Computed values

r²SCAN predicts that an O atom (bonded to 2 Ga and 1 Zn; 3.78 Å from the defect) at interstitial H (charge -1; as a hydroxyl; nearest metals Zn at 2.4 Å, Zn at 2.4 Å, Zn at 2.6 Å, Zn at 2.7 Å and Zn at 3.2 Å) in amorphous Ga-Zn mixed oxide with a molar Ga-to-Zn ratio of 1:1 (remark: not checked against measurements; a learned potential made the glass; metals trap two of the electrons; includes a lasting rearrangement of the glass; without the cell's charged background, about 0.2 eV higher per unit of positive charge; with the core hole its sign may differ) has an O 1s binding energy shift in the initial-state approximation, relative to the O mean in the pristine film of 0.08 eV and a defect-induced initial-state shift in the O 1s binding energy of the same atom of 0.02 eV.

DD-PBE0 on HSE06 geometries gives Ag(i) in 4H-silicon carbide (4H polytype, charge 0, spin 1/2, about Cs symmetry, nucleus: Si with 4 C at 1.87 to 1.90 Å and 1 Si at 2.55 Å, 2.55 Å from the atom with the most spin, mean of 2 alike) (remark: this charge is never the stable one) a local spin population from Voronoi analysis of 0.038 electrons.

RPBE predicts that Hf diffusion along the Σ7 (21-30)[0001] symmetric tilt grain boundary in hcp Ru (remark: the same calculation in r2SCAN missed its lab check) has an Em of the substitutional Hf–Ru vacancy pair along [4-510] of 3.54 eV and a migration energy of the Hf interstitial or interstitialcy along [4-510] of 4.38 eV.

r²SCAN+rVV10//rev-vdW-DF2 predicts that the reaction Ni(iPr-dad)2(g) + SiH4(g) → NiSi(s) + 2 iPr-dad(g) + 2 H2(g) (iPr-dad: 1,4-diisopropyl-1,4-diazabutadiene) (remark: this method missed its lab check, putting depositions too far uphill) has a ΔE_elec of reaction of -0.23 eV, a Gibbs free energy change at 200 °C for gaseous reactants and products each at 1 bar of -1.89 eV, a Gibbs free energy change at 300 °C for gaseous reactants and products each at 1 bar of -2.21 eV and a Gibbs free energy change at 400 °C for gaseous reactants and products each at 1 bar of -2.53 eV.

HSE06 on r²SCAN geometries gives an O atom (bonded to 1 In and 2 Ga at 1.82 to 2.15 Å) in In-Ga-Zn oxide (amorphous, 2:1:3 metal atomic ratio) (pristine structure from quench run 6) (remark: such values missed their lab check; a learned potential made the glass; the sign means little, as η is near 1) a ¹⁷O quadrupole coupling C_Q (eQV_zz/h) of 4.78 MHz.

PBE0-D3(BJ)/SMD//B3LYP-D4 predicts that neutral Si–N hydrolysis of Si(OH)3-NHSiH3 (Si3N4 cluster model) in water (no additional explicit waters, 1 M etchant, direct pathway without adduct formation) (remark: this method missed its lab check; ωB97M-V's Si-N barriers are far below those from measured etch rates) has a Gibbs free energy barrier at 25 °C (largest rise from the reactants or any preceding minimum) of 128.6 kJ/mol and a per-bond log10 TST rate (rate in s⁻¹) in water alone at T = 25 °C of -9.7.

GGA-PBEsol gives P diffusion along the Σ5 (310)[001] symmetric tilt grain boundary in fcc Ir (remark: the same calculation in r2SCAN missed its lab check) an E_seg relative to the most stable bulk Ir site (negative = bound) of -2.26 eV.

rev-vdW-DF2 predicts that MoF6 adsorbed on the bare (111) facet of Al (adsorbed without dissociation, 0.91/nm²) (remark: at best metastable, as a reacted form is lower in r2SCAN+rVV10) has a shortest F-Al bond length between adsorbate and surface of 1.81 Å.